Simulation summary

| formula | space group | system | theory | result |
|---|---|---|---|---|
| Sc3Co2Ge3 | Cmcm, orthorhombic | wavelength: 633, thickness: 10 | PBEsol | lowest principal plasma energy 1.85 eV; principal plasma energy ratio ħω_p,mid/ħω_p,max 0.70; optical reflectivity at a wavelength of 633 nm 50 %; plasmonic figure of merit −ε′/ε″ at 633 nm 0.00; CIELAB lightness 74; CIELAB red–green component 4 |
| Zr5AlSn2 | I4/mcm | wavelength: 633, thickness: 10 | PBEsol | lowest principal plasma energy 1.84 eV; principal plasma energy ratio ħω_p,mid/ħω_p,max 0.58; optical reflectivity at a wavelength of 633 nm 48 %; plasmonic figure of merit −ε′/ε″ at 633 nm 0.00; CIELAB lightness 75; CIELAB red–green component 0.00 |
| Li2NiIn | F-43m, cubic | - | r2SCAN | lowest principal plasma energy 6.62 eV; principal plasma energy ratio ħω_p,mid/ħω_p,max 1; solar-weighted absorptance of a planar surface 28 %; visible light transmission (VLT) at 10 nm film thickness 36 %; plasmonic figure of merit −ε′/ε″ at 532 nm 0.49; optical reflectivity at a wavelength of 532 nm 57 % |
| Sr3Bi2O | Cmcm, orthorhombic | - | r²SCAN+rVV10 | lowest principal plasma energy 0.11 eV; principal plasma energy ratio ħω_p,mid/ħω_p,max 0.74; solar-weighted absorptance of a planar surface 50 %; visible light transmission (VLT) at 10 nm film thickness 77 %; plasmonic figure of merit −ε′/ε″ at 633 nm 0.00; optical reflectivity at a wavelength of 633 nm 40 % |
| 2H-TaS2 | P63/mmc, hexagonal | - | r2SCAN | lowest principal plasma energy 1.21 eV; principal plasma energy ratio ħω_p,mid/ħω_p,max 1; solar-weighted absorptance of a planar surface 70 %; visible light transmission (VLT) at 10 nm film thickness 73 %; plasmonic figure of merit −ε′/ε″ at 633 nm 0.00; optical reflectivity at a wavelength of 633 nm 21 % |
| antiperovskite Fe3RhN | - | wavelength: 5000, thickness: 10 | r2SCAN | lowest principal plasma energy 3.29 eV; principal plasma energy ratio ħω_p,mid/ħω_p,max 1; optical reflectivity at a wavelength of 5000 nm 86 %; plasmonic figure of merit −ε′/ε″ at 5000 nm 0.67; CIELAB lightness 76; CIELAB red–green component -2 |
| Nd5Se7 | C2/m, monoclinic | - | r2SCAN | lowest principal plasma energy 0.90 eV; principal plasma energy ratio ħω_p,mid/ħω_p,max 0.43; solar-weighted absorptance of a planar surface 76 %; visible light transmission (VLT) at 10 nm film thickness 83 %; plasmonic figure of merit −ε′/ε″ at 633 nm 0.00; optical reflectivity at a wavelength of 633 nm 18 % |
| Zr2Se3 | C2/m, monoclinic | wavelength: 633, thickness: 10 | r2SCAN | lowest principal plasma energy 2.97 eV; principal plasma energy ratio ħω_p,mid/ħω_p,max 0.98; optical reflectivity at a wavelength of 633 nm 29 %; plasmonic figure of merit −ε′/ε″ at 633 nm 0.00; CIELAB lightness 55; CIELAB red–green component 8 |